Simulation summary

B2 Ga1 Mn2 [Cmmm, orthorhombic]; DFT (r2SCAN); formation energy from the elements: -0.28 eV atom⁻¹
F9 Mg1 Sn2 [P-1, triclinic]; DFT (r2SCAN); bulk elastic modulus: 21 GPa
Ga1 P2 Te4 Zr4 [Pmma, orthorhombic]; DFT (r2SCAN); magnetization M: 0.00 μB/atom
B1 In1 O3 [C2, monoclinic]; DFT (r2SCAN); computed direct band gap: 3.58 eV
Na1 S2 V11 [P4/mmm, tetragonal]; DFT (r2SCAN); formation energy from the elements: -0.34 eV atom⁻¹
Sr3AlN3 [P21/c]; r²SCAN+rVV10; volume per atom: 16.6 Å³ per atom
Hf26 O49 Se3 [P1, triclinic]; DFT (r2SCAN); volume per atom: 12.1 Å³ per atom
C3 Nb4 (22-1) [C2/c, monoclinic]; r²SCAN+rVV10; work function: 3.46 eV
Y3Pt5Se [P4/nmm]; DFT (r2SCAN); volume per atom: 19.8 Å³ per atom
Ni3CrO4(SO4)2 [P-1]; r²SCAN+rVV10; volume per atom: 10.7 Å³ per atom
Na1 O3 Ru1 [Pn-3, cubic]; hybrid DFT (HSE06); computed bandgap: 1.89 eV
Ni7 P2 Ta1 [I4/mmm, tetragonal]; DFT (r2SCAN); shear modulus μ: 69 GPa; Young's modulus: 187 GPa
Nb5 S2 [I4/mmm, tetragonal]; r²SCAN+D4; shear modulus μ: 35 GPa; Young's modulus: 93 GPa
Al1 N1 (010) [Cmc21, orthorhombic]; DFT (r2SCAN); surface formation energy: 2.09 J/m²
NiGaF7 [Pmma]; r²SCAN+rVV10; bulk elastic modulus: 40 GPa
As4 Hf1 Sc3 [Pm-3m, cubic]; DFT (r2SCAN); D_calc: 6.31 g/cm3; decomposition energy ΔEd (compound minus competing phases): 7 meV per atom; crystal binding energy relative to isolated atoms: 5.24 eV atom⁻¹; DOS(EF): 0.22 per eV per atom